monoclinic calcium aluminum titanium nitride CaAlTiN$_3$ [No. 9], (310) face by GGA-PBEsol (remark: may be polar) => surface energy 1.86 J/m2
tetragonal ScHf$_4$MoTc$_2$O [No. 123], (310) face by r²SCAN => surface energy 2.36 J/m2
orthorhombic magnesium palladium oxide Mg$_2$PdO$_4$ [No. 65], (010) face by r²SCAN+rVV10 => surface energy 1.47 J/m2
rhombohedral BaSr$_3$In$_5$Ga$_3$Ge$_{15}$ [No. 146], (10-11) face by r²SCAN (remark: may be polar) => surface energy 0.71 J/m2
orthorhombic Bi$_2$MoO$_6$, (111) face by r²SCAN+U => surface energy 0.58 J/m2
tetragonal lithium vanadium nitride LiVN$_2$ [No. 122], (213) face by r²SCAN (remark: may be polar) => surface energy 1.93 J/m2
Ga2S3 [R-3m], (10-11) surface by r²SCAN+rVV10 (remark: perhaps lowered by a distortion) => surface energy 0.36 J/m2
orthorhombic ScPtBe intermetallic [No. 63], (011) face by r²SCAN => surface energy 1.62 J/m2
rhombohedral nickel aluminum silicide Ni$_4$AlSi$_3$ [No. 146], (11-23) face, nonmagnetic calculation by r²SCAN => surface energy 1.25 J/m2
CuC2H6SeCl [P21/c], (010) surface by r²SCAN+rVV10 (remark: perhaps lowered by a distortion) => surface energy 0.24 J/m2
tetragonal CuHgCdInS$_4$ [No. 82], (100) face by r²SCAN+rVV10 => surface energy 0.77 J/m2
hexagonal rhenium boride ReB [No. 187], (11-20) face by GGA-PBEsol => surface energy 3.91 J/m2
Ag2CdTiS4 [Pmn21], (120) surface by r²SCAN+rVV10 => surface energy 0.38 J/m2
orthorhombic Cr$_3$BeSiB$_4$ [No. 44], (112) face, nonmagnetic calculation by GGA-PBEsol => surface energy 2.29 J/m2
hexagonal WC, (30-31) face by GGA-PBEsol => surface energy 4.12 J/m2; vs experiment: WC (P-6m2): mean surface energy = 2.8 J/m²
hexagonal YCuZn$_4$ intermetallic [No. 187], (10-11) face by GGA-PBEsol => surface energy 1.54 J/m2
rhombohedral SrCdSeS [No. 160], (11-20) face by r²SCAN+rVV10 => surface energy 0.77 J/m2
CrB-type ScSi, (010) face by r²SCAN => surface energy 1.21 J/m2
monoclinic scandium zirconium nitride ScZr$_3$N$_3$ [No. 8], (201) face by GGA-PBEsol => surface energy 2.16 J/m2
cubic ordered CsHg$_{0.5}$Cd$_{0.5}$F$_3$ [No. 225], (210) face by GGA-PBEsol => surface energy 0.36 J/m2
orthorhombic ordered InSb$_{0.75}$P$_{0.25}$ [No. 25], (110) face by r²SCAN+rVV10 => surface energy 0.66 J/m2
tetragonal FeCoNi$_2$ intermetallic [No. 139], (001) face by r²SCAN => surface energy 2.61 J/m2
trigonal tantalum tungsten gallium carbide Ta$_9$WGa$_6$C$_2$ [No. 149], (21-30) face by r²SCAN => surface energy 2.50 J/m2
orthorhombic ordered Zr$_{0.25}$Ti$_{0.75}$ [No. 59], (201) face by r²SCAN => surface energy 2.06 J/m2
orthorhombic CS$_2$ [No. 64], (111) face by r²SCAN+rVV10 => surface energy 0.10 J/m2
orthorhombic titanium tantalum boride TiTaB$_2$ [No. 38], (111) face by r²SCAN => surface energy 3.23 J/m2
half-Heusler LiAlSi, (331) face by r²SCAN (remark: may be polar) => surface energy 0.96 J/m2
monoclinic ordered Cs$_2$TeSe$_{1.5}$S$_{0.5}$ [No. 6], (101) face by r²SCAN+rVV10 => surface energy 0.24 J/m2
rhombohedral lithium vanadium chloride LiVCl$_6$ [No. 148], (11-23) face by r²SCAN+rVV10 (remark: perhaps lowered by a distortion) => surface energy 0.24 J/m2
cubic silver lead bismuth telluride AgPbBi$_3$Te$_3$ [No. 221], (100) face by r²SCAN+rVV10 => surface energy 0.45 J/m2
cubic cadmium niobium oxide Cd$_2$Nb$_2$O$_7$ [No. 227], (210) face by r²SCAN => surface energy 1.26 J/m2
tolovkite (IrSbS) [No. 198], (100) face by r²SCAN+D4 => surface energy 1.48 J/m2